## NH<sub>2</sub>/OH/NH-terminated a-Si<sub>2</sub>N<sub>2</sub>O (1.7, 3.4 and 3.4 groups/nm², respectively), etch step (*O)SiF3 + HCl(g) → *OH + SiClF3(g) (HCl breaking the last Si-O back bond; once the site has reacted with 2 HF; the site also has a dative bond to *NH2), Si centre, initial d(Si–F) = 1.64, 1.64, 1.67 Å, d(Si–N) = 1.75 Å, d(Si–O) = 1.77 Å, breaking the bond initially 1.77 Å long, 1.18 nm² cell
r2SCAN+rVV10 results
remark: one patch of a glass that a learned potential made; one site of one small amorphous model; the reference surface relaxed to a lower form; the surface is metastable, as it has a lower form
Si-Cl distance at the transition state (a bond that the reaction forms): 2.64 Å
O-H distance at the transition state (a bond that the reaction forms): 1.37 Å
Cl-H distance at the transition state (a bond that the reaction breaks): 1.51 Å
Si-O distance at the transition state (a bond that the reaction breaks): 1.95 Å
Si-N distance at the transition state (a bond that the reaction breaks): 1.73 Å
lower bound on the transition state's imaginary frequency: 798 cm-1

## amorphous Si3N4 with 4.3 F and 4.3 NH per nm², etch step (*N)2SiF2 + Cl(g) → (*N)SiClF2 + *N• (Cl• breaking the Si-N back bond, from the Si side; once the site has reacted with 1 HF), Si site with initial d(Si–F) = 1.58, 1.58 Å and d(Si–N) = 1.73, 1.74 Å, 1.16 nm² supercell
r2SCAN+rVV10 results
remark: one patch of a glass that a learned potential made; one site of one small amorphous model; the saddle covers only a later part of the step; the surface is metastable, as it has a lower form
Si-Cl distance at the transition state (a bond that the reaction forms): 2.05 Å
Si-N distance at the transition state (a bond that the reaction breaks): 2.57 Å
lower bound on the transition state's imaginary frequency: 31 cm-1